{"compound": "Cu2AgVTe4", "space_group": "#111", "method": "DFT-LDA", "remark": "doubtful: the cell and its end members may not have kept one structure", "excess enthalpy over a mechanical mixture of P-43m Cu3VTe4 and P-43m Ag3VTe4 [meV/atom]": -5.005}